Simulation summary

Compound, Space group, Functional, Volume [A^3/atom]
BaPbTi2O6, R3m, GGA-PBE, 13.2
ZrSi2O6, C2, GGA-PBEsol, 15.7